1. NiF2(110), reaction Ni* + 2 F* + C2H6(g) → Ni vacancy + NiF(C2H5)(g) + HF(g) at a top Ni atom (originally bonded to 5 F), 1.20 nm² cell: rev-vdW-DF2//r2SCAN+rVV10 (remark: r2SCAN+rVV10 missed its lab check on which materials etch; another spin state is close in energy) overall reaction energy per atom removed 4.66 eV
2. bare bixbyite Y2O3(111), reaction Y* + 3 Hdmae(g) → Y vacancy holding 3 H + Y(dmae)3(g) (dmae = 2-dimethylaminoethoxide) at a top Y atom (originally bonded to 5 O), 1.94 nm² cell: RPBE//r2SCAN+rVV10 (remark: r2SCAN+rVV10 missed its lab check on which materials etch) overall reaction energy per atom removed 0.29 eV
3. FeCl2(10-14), reaction Fe* + 2 Cl* + 2 pyridine(g) → Fe vacancy + FeCl2(py)2(g) (py = pyridine) at a top Fe atom (originally bonded to 5 Cl), 1.50 nm² cell: RPBE//r2SCAN+rVV10 (remark: not checked against measurements; includes a rearrangement of the surface; its electronic state is in doubt; the vacancy's form may be peculiar to r2SCAN+rVV10) overall reaction energy per atom removed -1.46 eV
4. fluorinated monoclinic ZrO2(-111), with 18.0 F per nm², reaction Zr* + 4 F* + Sn(acac)2(g) → Zr vacancy + ZrF3(acac)(g) + SnF(acac)(g) at a top Zr atom (originally bonded to 6 F; already out on the surface, 6.4 Å from its lattice site), in a rebuilt form of the surface, 1.33 nm² cell: r2SCAN+rVV10 (remark: this method missed its lab check on which materials etch; the surface has many rebuilt forms, and lower ones may exist; the surface is metastable, as it has a lower form) overall reaction energy per atom removed 2.07 eV
5. bulk GaF3 (R-3c), etch reaction GaF3(s) + CO(g) → GaF3(CO)(g): r2SCAN+rVV10 overall reaction energy per atom removed 2.31 eV
6. MnCl2(10-14), reaction Mn* + 2 Cl* + 2 iPrOH(g) → Mn vacancy + Mn(OiPr)2(g) + 2 HCl(g) at a top Mn atom (originally bonded to 5 Cl), 1.58 nm² cell: r2SCAN+rVV10 (remark: this method missed its lab check on which materials etch) overall reaction energy per atom removed 4.51 eV
7. crystalline CdF₂ (Fm-3m), etch reaction CdF2(s) + CO(g) → CdF2(CO)(g): RPBE//r2SCAN+rVV10 (remark: only r2SCAN+rVV10 has a lab check's verdict) overall reaction energy per atom removed 1.43 eV
8. bare Cu2O(111), reaction Cu* + HCl(g) + 2 PMe3(g) → Cu vacancy holding 1 H + CuCl(PMe3)2(g) at a top Cu atom (originally bonded to 1 O), 1.24 nm² cell: HSE06-D3(BJ)//r2SCAN+rVV10 (remark: not checked against measurements; its electronic state is in doubt) overall reaction energy per atom removed -0.89 eV
9. amorphous ZrF4, reaction Zr* + 4 F* + 3 C2H6(g) → Zr vacancy + ZrF(C2H5)3(g) + 3 HF(g) at a top Zr atom (originally bonded to 6 F), 1.39 nm² cell: r2SCAN+rVV10 (remark: this method missed its lab check on which materials etch; one site of one small amorphous model) overall reaction energy per atom removed 10.57 eV
10. fluorinated rutile SnO₂ (110) facet with 9.3 × 10¹⁴ F atoms/cm², reaction Sn* + 4 F* + SiBr4(g) → Sn vacancy + SnF3Br(g) + SiFBr3(g) at a top Sn atom (originally bonded to 5 O and 1 F), cell area 1.29 nm²: r2SCAN+rVV10 (remark: this method missed its lab check on which materials etch; sensitive to the slab's thickness) overall reaction energy per atom removed 4.79 eV
11. crystalline CaF₂ (Fm-3m), etch reaction CaF2(s) + PMe3(g) → CaF2(PMe3)(g): rev-vdW-DF2//r2SCAN+rVV10 (remark: only r2SCAN+rVV10 has a lab check's verdict) overall reaction energy per atom removed 3.34 eV
12. AgCl(100) surface, reaction Ag* + Cl* + Hhfac(g) → Ag vacancy + Ag(hfac)(g) + HCl(g) at a top Ag atom (originally bonded to 4 Cl), cell area 1.81 nm²: ωB97M-V//r2SCAN+rVV10 (remark: r2SCAN+rVV10 missed its lab check on which materials etch; the whole slab distorted, so it may not be the real surface) overall reaction energy per atom removed 3.42 eV
13. crystalline CuCl (F-43m), etch reaction CuCl(s) + HBr(g) → CuBr(g) + HCl(g): ωB97M-V//r2SCAN+rVV10 (remark: only r2SCAN+rVV10 has a lab check's verdict) overall reaction energy per atom removed 2.10 eV
14. bulk LaCl3 (P63/m), etch reaction LaCl3(s) + 3 CH3OH(g) → La(OCH3)3(g) + 3 HCl(g): RPBE//r2SCAN+rVV10 (remark: only r2SCAN+rVV10 has a lab check's verdict) overall reaction energy per atom removed 3.22 eV
15. bulk MgCl2 (R-3m), etch reaction MgCl2(s) + Hdmae(g) → MgCl(dmae)(g) + HCl(g) (dmae = 2-dimethylaminoethoxide): ωB97M-V//r2SCAN+rVV10 (remark: only r2SCAN+rVV10 has a lab check's verdict) overall reaction energy per atom removed 2.69 eV
16. LaF₃(0001) surface, reaction La* + 3 F* + 3 H2O(g) → La vacancy + La(OH)3(g) + 3 HF(g) at a top La atom (originally bonded to 9 F), cell area 1.33 nm²: HSE06-D3(BJ)//r2SCAN+rVV10 (remark: r2SCAN+rVV10 missed its lab check on which materials etch) overall reaction energy per atom removed 7.97 eV
17. InF₃(011̄2) surface, reaction In* + 3 F* + THF(g) → In vacancy + InF3(THF)(g) at a top In atom (originally bonded to 6 F), cell area 1.17 nm²: RPBE//r2SCAN+rVV10 (remark: not checked against measurements) overall reaction energy per atom removed 2.47 eV
18. HfF4(-111), reaction Hf* + 4 F* + H(Me2amd)(g) → Hf vacancy + HfF3(Me2amd)(g) + HF(g) (Me2amd = N,N'-dimethylacetamidinate) at a top Hf atom (originally bonded to 6 F), 1.78 nm² cell: r2SCAN+rVV10 (remark: this method missed its lab check on which materials etch) overall reaction energy per atom removed 3.15 eV
19. bulk SnF4 (I4/mmm), etch reaction SnF4(s) + NH3(g) → SnF3(NH2)(g) + HF(g): ωB97M-V//r2SCAN+rVV10 (remark: only r2SCAN+rVV10 has a lab check's verdict) overall reaction energy per atom removed 2.22 eV
20. α-PdCl2(110), reaction Pd* + 2 Cl* + 2 HI(g) → Pd vacancy + PdI2(g) + 2 HCl(g) at a top Pd atom (originally bonded to 4 Cl), 1.55 nm² cell: r2SCAN+rVV10 (remark: this method missed its lab check on which materials etch; another spin state is close in energy) overall reaction energy per atom removed 4.00 eV
21. LiF(100) surface, reaction Li* + F* + Htfac(g) → Li vacancy + Li(tfac)(g) + HF(g) (tfac = trifluoroacetylacetonate) at a top Li atom (originally bonded to 5 F), cell area 1.18 nm²: ωB97M-V//r2SCAN+rVV10 (remark: r2SCAN+rVV10 missed its lab check on which materials etch) overall reaction energy per atom removed 3.16 eV
22. 6-fold site of α-AlF₃(011̄2), reaction Al* + 3 F* + 3 SiCl4(g) → Al vacancy + AlCl3(g) + 3 SiFCl3(g) at a top Al atom (originally bonded to 6 F), cell area 1.92 nm²: RPBE//r2SCAN+rVV10 (remark: r2SCAN+rVV10 missed its lab check on which materials etch) overall reaction energy per atom removed 2.55 eV
23. chlorinated (1̄11)-oriented slab of monoclinic HfO₂ with 9.2 × 10¹⁴ chlorine atoms per cm², reaction Hf* + 4 Cl* + H2O(g) → Hf vacancy + HfCl3(OH)(g) + HCl(g) at a top Hf atom (originally bonded to 4 O and 3 Cl), cell area 1.31 nm²: rev-vdW-DF2//r2SCAN+rVV10 (remark: r2SCAN+rVV10 missed its lab check on which materials etch; includes the strain of a crowded layer; may include a rearrangement of the surface) overall reaction energy per atom removed 1.00 eV
24. (100) surface of HfF₄ with one extra HfF₄ unit, reaction Hf* + 4 F* + 4 SiH4(g) → HfH4(g) + 4 SiH3F(g) at the added Hf atom (originally bonded to 6 F), cell area 1.52 nm²: rev-vdW-DF2//r2SCAN+rVV10 (remark: r2SCAN+rVV10 missed its lab check on which materials etch) overall reaction energy per atom removed 6.40 eV
25. β-Ga₂O₃ (010), clean surface, reaction Ga* + 3 HCl(g) + CH3CN(g) → Ga vacancy holding 3 H + GaCl3(CH3CN)(g) at a top Ga atom (originally bonded to 3 O), cell area 1.37 nm²: RPBE//r2SCAN+rVV10 (remark: not checked against measurements; the surface is metastable, as it has a lower form) overall reaction energy per atom removed -4.54 eV
26. crystalline BaF₂ (Fm-3m), etch reaction BaF2(s) + PMe3(g) → BaF2(PMe3)(g): RPBE//r2SCAN+rVV10 (remark: only r2SCAN+rVV10 has a lab check's verdict) overall reaction energy per atom removed 2.45 eV
27. crystalline ScF₃ (Pm-3m), etch reaction ScF3(s) + 2 iPrOH(g) → ScF(OiPr)2(g) + 2 HF(g): rev-vdW-DF2//r2SCAN+rVV10 (remark: only r2SCAN+rVV10 has a lab check's verdict) overall reaction energy per atom removed 4.23 eV
28. CuCl₂(001) surface, reaction Cu* + 2 Cl* + CF3COOH(g) → Cu vacancy + CuCl(CF3COO)(g) + HCl(g) at a top Cu atom (originally bonded to 4 Cl), cell area 1.67 nm²: RPBE//r2SCAN+rVV10 (remark: r2SCAN+rVV10 missed its lab check on which materials etch; a lower magnetic state may exist; its electronic state is in doubt) overall reaction energy per atom removed 1.57 eV
29. crystalline SrF₂ (Fm-3m), etch reaction SrF2(s) + 2 pyridine(g) → SrF2(py)2(g) (py = pyridine): rev-vdW-DF2//r2SCAN+rVV10 (remark: only r2SCAN+rVV10 has a lab check's verdict) overall reaction energy per atom removed 2.47 eV
30. β-PbF2(111), reaction Pb* + 2 F* + 2 SiI4(g) → Pb vacancy + PbI2(g) + 2 SiFI3(g) at a top Pb atom (originally bonded to 7 F), 1.35 nm² cell: RPBE//r2SCAN+rVV10 (remark: r2SCAN+rVV10 missed its lab check on which materials etch; may include a rearrangement of the surface; the vacancy's form may be peculiar to r2SCAN+rVV10) overall reaction energy per atom removed 0.67 eV
31. fluorinated α-Al₂O₃(0001) with 10.2 F/nm², reaction Al* + 3 F* + CH3COOH(g) → Al vacancy + AlF2(CH3COO)(g) + HF(g) at a top Al atom (originally bonded to 3 F and 3 O), 1.37 nm² supercell with the surface rebuilt: ωB97M-V//r2SCAN+rVV10 (remark: r2SCAN+rVV10 missed its lab check on which materials etch; the surface has many rebuilt forms, and lower ones may exist) overall reaction energy per atom removed 4.17 eV
32. fluorinated anatase TiO2(101), with 10.3 F per nm², reaction Ti* + 4 F* + 3 SiI4(g) → Ti vacancy + TiFI3(g) + 3 SiFI3(g) at a top Ti atom (originally bonded to 4 O and 2 F), 1.16 nm² cell: HSE06-D3(BJ)//r2SCAN+rVV10 (remark: r2SCAN+rVV10 missed its lab check on which materials etch) overall reaction energy per atom removed 3.16 eV